Simulation summary

formula, symmetry, system, method, remark, result
c-indium oxide, -, "interstitial Fe atom (Fe_{i}), charge +2, 4 unpaired electrons, no free-carrier scattering, 1e20 defects/cm³", PBEsol (partly with r2SCAN force constants) + T-matrix and Boltzmann transport, "the same calculation in r2SCAN missed its lab check on dopants that give free carriers; the defect's scattering is probably a little low; leaves out scattering by the defect's spin or reorientation; rough, as an atom is too loosely held to be harmonic", average phonon-defect scattering rate at 0.5 THz due to force-constant changes only 0.25 ns⁻¹; average phonon-defect scattering rate at 1 THz due to force-constant changes only 5.7 ns⁻¹; average phonon-defect scattering rate at 1.5 THz due to force-constant changes only 58 ns⁻¹; average phonon-defect scattering rate at 2 THz due to force-constant changes only 140 ns⁻¹; average phonon-defect scattering rate at 3 THz due to force-constant changes only 110 ns⁻¹; average phonon-defect scattering rate at 4 THz due to force-constant changes only 87 ns⁻¹
gas-phase dissociative electron attachment e⁻ + Zn(OH)(hfac) → Zn(OH) + hfac⁻, -, hfac: hexafluoroacetylacetonato, ωB97M-V//ωB97X-D3(BJ), not checked against measurements, thermodynamic threshold energy at 0 K 0.26 eV
CH2CH* dissociation into CH2* and CH* on Rh(111), -, -, harmonic transition-state theory on r2SCAN+rVV10//rev-vdW-DF2, the same calculation in rev-vdW-DF2 missed its lab check on barriers; the slab's lower magnetic state isn't used, "log10 of the forward rate constant in s⁻¹ at 200 °C 3.6; log10 of the forward rate constant in s⁻¹ at 300 °C 5.3; log10 of the forward rate constant in s⁻¹ at 400 °C 6.4; log10 of the reverse rate constant in s⁻¹ at 300 °C, per site at unit coverages 1.2"
"sodium- and gallium-codoped wurtzite ZnO, with 8.33% and 8.33% of cation sites occupied, respectively", -, "stress-free, one quasi-random Zn40Na4Ga4O48 cell, single domain", PBEsol, "not checked against measurements; the gap is narrow, which makes responses unsure", "33 component of the piezoelectric stress tensor e 1.26 C m⁻²; 31 component of the piezoelectric stress tensor e -0.56 C m⁻²; 15 component of the piezoelectric stress tensor e -0.46 C m⁻²; e31,eff of a substrate-clamped thin film -1.24 C m⁻²"
"second transition state in the aqueous cleavage of the Si-Si bond of SiF2-Si on an edge of a ten-atom cage cut from silicon and capped with H, as on a (100) face (a cluster model of silicon) by water", -, "3 further explicit waters, in pure water, associative path; at this point: Si-Si breaks", ωB97M-V/SMD//B3LYP-D4, -, Wiberg bond order between the central Si and the leaving Si 0.15; IAO atomic charge at the Si centre 1.60 e; partial charge on the leaving silicon from intrinsic atomic orbital analysis -0.42 e
clean W(110), -, "C atom (bonded to 3 H and Si; one of 3 alike) of intact adsorbed SiMe3Cl, coverage 0.88 per nm²", RPBE ΔSCF on r2SCAN+rVV10 geometries, "not checked against measurements; at best metastable, as a reacted form is lower", ΔBE(C 1s) vs. C bonded to 3 H and Si in Me3SiCl(g) after adding Φ of the adsorbate-free surface -1.01 eV
NiSi, Pnma, "In migration by the vacancy mechanism, on Si's site, paired with a vacancy of Si, axes b < a < c, rich limits set by the pure elements or spontaneous vacancies, ignoring other compounds", PBEsol on r2SCAN geometries, the same calculation in r2SCAN missed its lab check; an upper bound; diffusion in real samples may be far faster, "E_a for diffusion, equilibrium c_v, Ni-rich 2.30 eV; E_a for diffusion, equilibrium c_v, Si-rich 3.48 eV"
amorphous InGaZnO4 of low density (4.75 g/cm³), -, O atom (of those within 4 Å) whose 1s level changes most at an O vacancy holding one H (charge +1), LAK ΔSCF on r2SCAN geometries, not checked against measurements; a learned potential made the glass; some sites include a lasting rearrangement of the glass, site-to-site variation (1σ) in the O 1s core-level shift across 23 sites 0.36 eV
hydrogen interstitial (H_i) in amorphous Ga-Zn oxide with Ga:Zn = 5:1, -, 174-atom sample no. 3, HSE06, "a learned potential made the glass; the activation energy is too high, to judge by measurements", "macroscopic migration barrier, highest saddle on the easiest long-range path minus deepest-site energy, q = +1 1.52 eV"
hydrogenated amorphous silicon carbonitride (SiCN:H) with 21% H (modelled as Si46N32C26H28), -, one H2O molecule, transition-state theory on r2SCAN on r2SCAN+rVV10 geometries, "not checked against measurements; the glass is a bond-switching model; may hold only below about 10^1 Pa; for the intact gas, which may also react with the glass; may be too low, as a cell with no path isn't counted; uncertain by an order of magnitude or more; a real film may be far more permeable; in some cells a lower path may be missing", "log10 of the permeation coefficient in mol/(m·s·Pa) (low-pressure limit, 25 °C, median of 4 cells) -36.3"
platinum dialuminide (PtAl2), Fm-3m, interstitial N atom (N_{i}), PBEsol, not checked against measurements, "formation energy above that of the most favorable N site, at the Pt-rich extreme where the formation energy of a native defect falls to zero 0.45 eV; formation energy above that of the most favorable N site, at the Al-rich extreme where the formation energy of a native defect falls to zero 1.64 eV; relative formation energy of N (most stable site = 0) at chemical potentials midway between the two limits 1.05 eV"
wurtzite AlN with Zn on 16.7% of the cation sites and Hf on 16.7% of the cation sites, -, "(0001) film at +1% biaxial strain, one quasi-random Al32Zn8Hf8N48 cell, single domain", PBEsol, not checked against measurements, "33 component of the piezoelectric stress tensor e 2.54 C m⁻²; 31 component of the piezoelectric stress tensor e -0.64 C m⁻²; 15 component of the piezoelectric stress tensor e -0.25 C m⁻²; e31,eff of a substrate-clamped thin film -2.02 C m⁻²"